| Crystal | Symmetry | Case | Method | Result |
|---|---|---|---|---|
| TaNbSi | Fmmm | - | PBEsol | softest optical mode frequency at q = 0 (negative if unstable) 111.5 cm-1; electron-phonon mass enhancement parameter λ 0.326; electron mean free path at 300 K 5.004 nm |
| CsMgAgS2 | Cmme, orthorhombic | +3% biaxial strain in the (010) plane, other dimensions held | r2SCAN | softest optical mode frequency at q = 0 (negative if unstable) 26.08 cm-1 |
| PdNi2AgIn2 | Cmmm, orthorhombic | - | HSE03 | softest optical mode frequency at q = 0 (negative if unstable) 27.49 cm-1 |
| Li2AlInSe4 | I-4, tetragonal | - | PET-OMAD-S (machine-learned potential) | softest optical mode frequency at q = 0 (negative if unstable) 63.99 cm-1 |